Calculated properties

According to RPBE//r2SCAN+rVV10, the reaction O-H* + SiH3(NiPr2) → O-SiH3* + HNiPr2 (first ligand exchange) on hydroxylated m-HfO2(001) (7.6 bridging OH nm⁻²) (simulation box cross-sectional area: 1.06 nm2) (remark: not checked against measurements; other bonds change too) has a ΔE from infinitely separated reactants to infinitely separated products of -0.41 eV, a pre-desorption reaction energy E_rxn (vs. separated reactants) of 0.16 eV and a gaseous product desorption energy of -0.56 eV.

At the rev-vdW-DF2//r2SCAN+rVV10 level, the reaction Mg-O-H* + Ti(OMe)4 → Mg-O-Ti(OMe)3* + MeOH (next cycle's ligand exchange; following O-H* + MgCp2 → O-Mg(C5H5)* + CpH and then O-Mg(C5H5)* + H2O → O-Mg(OH)* + CpH; the grafted Mg is bonded to two O and one OH of the surface) on α-cristobalite SiO2(101) with 4.9 single silanols per nm² (1.63 nm² cell) (remark: not checked against measurements; the starting surface has a lower form) shows a reactant Ead (negative for exothermic adsorption) of -1.87 eV, a ΔE from infinitely separated reactants to infinitely separated products of -0.74 eV, a pre-desorption reaction energy E_rxn (vs. separated reactants) of -1.54 eV and a gaseous product desorption energy of 0.79 eV.

According to HSE06 on r2SCAN geometries, an O atom (bonded to 4 In; 3.64 Å from the defect) at an O vacancy with one H 2.3 Å away (charge -1; as H on metal; the missing O was bonded to 4 In; the metals nearest to the vacant site are Ga at 1.6 Å, In at 2.2 Å, In at 2.3 Å, In at 2.6 Å and In at 3.7 Å) in amorphous In-Ga oxide (In:Ga = 3:1) (remark: such values missed their lab check; a learned potential made the glass; it may ionize in a larger cell; metals trap two of the electrons, and in HSE06 such forms are almost never as stable as charge +1) has an electric quadrupole coupling constant C_Q of the O-17 nucleus of 2.83 MHz.

According to r2SCAN molecular dynamics, the recoil ejection of RuCl from the surface of initially bare Ru(0001), then modified (added Cl: 1.3 per nm²) (kick along the outward normal to the group fragment of 1 Ru and 1 Cl as a whole with ligands that it shared with its neighbours, which has 9 Ru-Ru and 2 Cl-Ru bonds to the surface and whose Ru lies 1.95 Å below the highest atom, 0.76 nm² cell at 0 K, one trajectory after a recoil of 8.844 eV) has a rise of the fragment of 1 Ru and 1 Cl (at 15.64 fs) of 0.54 Å, a rise of the fragment of 1 Ru and 1 Cl (at 32.31 fs) of 1.06 Å, a rise of the fragment of 1 Ru and 1 Cl (at 50.37 fs) of 1.56 Å, a rise of the fragment of 1 Ru and 1 Cl (at 71.49 fs) of 2.07 Å, a rise of the fragment of 1 Ru and 1 Cl (at 94.24 fs) of 2.52 Å and a rise of the fragment of 1 Ru and 1 Cl (at 124.44 fs) of 3.00 Å.

According to transition-state theory on RPBE//r2SCAN+rVV10, the reaction O-H* + Si2Cl6 → O-Si(SiCl3)Cl2* + HCl (first ligand exchange; SiCl3 = trichlorosilyl) on mixed OH- and H-terminated Ge(100)-(2×1), one of each on every dimer, OH all on one side of the dimer row (slab model with a 1.28 nm² lateral cell) (remark: r2SCAN+rVV10 missed its lab check on barriers; a barrierless path may exist; a lower path may exist; this method's largest rise lies between other states) has a log10 of the rate in s⁻¹ per unoccupied site for gas-phase reactant at 1 Torr crossing the barrier at 100 °C of -10.7, a log10 of the rate in s⁻¹ per unoccupied site for gas-phase reactant at 1 Torr crossing the barrier at 200 °C of -8.6, a log10 of the rate in s⁻¹ per unoccupied site for gas-phase reactant at 1 Torr crossing the barrier at 300 °C of -7.2 and a log10 of the rate in s⁻¹ per unoccupied site for gas-phase reactant at 1 Torr crossing the barrier at 400 °C of -6.1.

According to PBEsol on HSE06 geometries, Cl on C's site next to interstitial N in 4H-SiC (P63mc) (4H polytype, charge -1, spin 1/2, on the hexagonal site of C, about Cs symmetry, nucleus: Si with 3 C at 1.90 Å, 1 Cl at 1.94 Å and 3 Si at 2.51 Å, with the most spin) (remark: the isotropic part lacks core polarization) has a ²⁹Si isotropic hf coupling (Axx + Ayy + Azz)/3 of -332 MHz and an anisotropic part b of the silicon-29 hyperfine interaction (where A∥ = a + 2b) of -22.0 MHz.

According to PBEsol on HSE06 geometries, Mo_{In}–O_{i} in bixbyite In2O3 (Ia-3) (charge 0, spin 1/2, on the In site with 6 O at a mean 2.19 Å, about C1 symmetry, nucleus: In with 6 O at 2.13 to 2.31 Å, 3.31 Å from the atom with the most spin) has a ¹¹⁵In nuclear quadrupole coupling constant of 181 MHz and a Voronoi spin population of the atom of 0.010 electrons.

At the r2SCAN ΔSCF on HSE06 geometries level, a Hf atom (bonded to 7 O at 2.05 to 2.60 Å and 1 Cl at 2.52 Å; bonded to the added Cl; 0.8 Å into the orthorhombic Hf0.5Zr0.5O2 from the interface) at an O vacancy with added Cl (charge -1; 0.6 Å into the orthorhombic Hf0.5Zr0.5O2 from the interface) in a stack of orthorhombic-phase (100) Hf0.5Zr0.5O2 on top of a-SiO2 (remark: atoms' shifts narrowly missed their lab check; one small model of the interface; the alloy is an ordered stand-in; the frozen core made Hf's shifts 21% too large in test molecules) shows an EB(Hf 4f, with defect) − EB(Hf 4f, same atom without defect) of -0.39 eV.

At the HSE06 on r2SCAN geometries level, an O atom (bonded to 2 In and 1 Ga; 2.56 Å from the defect) at an O vacancy (charge +2; the missing O was bonded to 1 In, 2 Ga and 1 Zn; nearest metals Zn at 2.4 Å, Ga at 2.5 Å, In at 2.8 Å, Ga at 2.9 Å and Ga at 3.5 Å) in amorphous In-Ga-Zn oxide (In:Ga:Zn = 3:2:1) (remark: such values missed their lab check; a learned potential made the glass) shows an electric quadrupole coupling constant C_Q of the O-17 nucleus of 5.87 MHz.

According to rev-vdW-DF2//r2SCAN+rVV10, the reaction O-H* + NbF5 → O-NbF4* + HF (first ligand exchange) on hydroxylated α-Al2O3(0001), with 15.3 bridging OH per nm² (1.37 nm² cell) (remark: not checked against measurements; includes a rearrangement of the surface; other bonds change too) has a reactant Ead (negative for exothermic adsorption) of -1.72 eV.

At the BEEF-vdW on rev-vdW-DF2 geometries level, an ordered monolayer of the thiol C8H18S (R-SH → RS* + ½ H2, R = octyl) on clean (001) surface of tetragonal, β-Mo2N-structured W2N (5.46 × 10¹⁴ molecules/cm², 1 per cell) (remark: not checked against measurements) shows a WF of the uncoated surface of 4.18 eV.

According to r2SCAN ΔSCF on r2SCAN+rVV10 geometries, a surface Ir atom (bonded to 9 Ir, and to C and Co of the adsorbate; 0.1 Å above the adsorbate-free surface's top heavy atom) beside the adsorbed product of the step CCTBA → CO* + C11H10Co2O5* (CCTBA dissociates at its Co-C bond) on pristine Ir(111) (surface coverage 0.98 nm⁻²) (remark: its lab check passed, but had no case like this; the product may have lower forms) has a BE(Ir 4f7/2) relative to the Fermi edge with single-line experimental calibration of 60.39 eV, an Ir 4f7/2 relative binding energy (substrate line set to zero) of -0.42 eV, an Ir 4f7/2 core-level shift excluding final-state screening, relative to the same line of the substrate of -0.49 eV and a screening component of the substrate-referenced iridium 4f7/2 binding-energy shift of 0.07 eV.

According to DD-r2SCAN, Ga_{Zr}–N_{O} in monoclinic ZrO2 (P21/c) (ground-state configuration in each charge state) (remark: not checked against measurements) has a transition level (4+/3+) above Ev of 1.09 eV, a pressure coefficient of ε(+4/+3) − EV of -6 meV/GPa and a pressure derivative of the (+4/+3) level depth below the conduction-band minimum of 8 meV/GPa.

At the harmonic transition-state theory on r2SCAN+rVV10//rev-vdW-DF2 level, the reaction CH3CH2OH* → CH3CH2O* + H* on Mo(110) precovered with 2.3 (Cp) per nm² (1.75 nm² cell) (remark: the same calculation in rev-vdW-DF2 missed its lab check on clean surfaces' barriers) shows a decadic logarithm of the forward rate coefficient in s⁻¹ at 200 °C of 11.4, a decadic logarithm of the forward rate coefficient in s⁻¹ at 300 °C of 11.7, a decadic logarithm of the forward rate coefficient in s⁻¹ at 400 °C of 11.9 and a log10 kb (s⁻¹ per site, unit coverages) at 300 °C of -3.9.

According to HSE06 on r2SCAN geometries, an H atom (neighbours Zn at 1.69 Å (which has 3 O), Zn at 1.77 Å (3 O); nearest O at 2.63 and 2.79 Å) at an O vacancy holding one H (charge 0; as H on metal; the missing O was bonded to 1 Ga and 3 Zn; nearest metals Zn at 1.7 Å, Zn at 1.9 Å, Ga at 2.1 Å, Zn at 2.2 Å and In at 3.4 Å) in amorphous InGaZnO4 (remark: not checked against measurements; a learned potential made the glass; it may ionize in a larger cell; this form is never the stable one in HSE06) has an isotropic ¹H HFCC of 228 MHz, a ¹H hyperfine coupling tensor principal component (smallest in magnitude) of 224 MHz, a ¹H hyperfine coupling tensor principal component (intermediate in magnitude) of 226 MHz and a strongest principal hyperfine coupling to the hydrogen-1 nucleus of 233 MHz.

At the r2SCAN+rVV10 level, Zn single atom on defective free-standing 1H-WSe2 monolayer with a four-atom vacancy (1 W + 3 neighbouring Se) cut from the upper side (as-landed position, atom supplied from below) shows a Bader charge on the Zn atom of 0.41 e, a Hirshfeld magnetic moment of Zn of 0.00 μB, a N↑ − N↓ of 0.0 μB, a closest Zn–Se distance of 2.47 Å and a closest Zn–W distance of 2.69 Å.